DFT results

Crystal & Case & Theory & Remark & Threshold defect concentration (10% decrease in lattice thermal conductivity κ_lat, 300 K) [per cm³] & Threshold defect concentration (50% decrease in lattice thermal conductivity κ_lat, 300 K) [per cm³] \\
\hline
3C-silicon carbide & Sn_{Si}, neutral charge state & PBEsol (partly with r²SCAN force constants) + T-matrix and Boltzmann transport & the same calculation in r2SCAN missed its lab check; may not be converged in the phonon mesh; from a small supercell, whose images affect the defect strongly & 1.6e+18 & 5.3e+19 \\